Calculated properties

formula	system	method	remark	core-level Zn 2p binding-energy shift (relative to its element's mean in the defect-free film) [eV]
underdense amorphous InGaZnO₄ of density 4.75 g/cm³	Zn atom (with a share of the trapped electrons; neighbours O at 1.96 and 1.97 Å; nearest metal Ga at 2.40 Å; 4.02 Å from the defect) at an O vacancy holding one H (charge -1; as H on metal; the missing O was bonded to 1 Ga and 3 Zn; nearest metals Ga at 1.7 Å, Zn at 1.8 Å, Zn at 2.1 Å, Ga at 3.7 Å and In at 3.7 Å)	r2SCAN ΔSCF	not checked against measurements; a learned potential made the glass; it may ionize in a larger cell; metals trap two of the electrons, and in HSE06 such forms are almost never as stable as charge +1; without the cell's charged background, about 0.2 eV higher per unit of positive charge	-0.24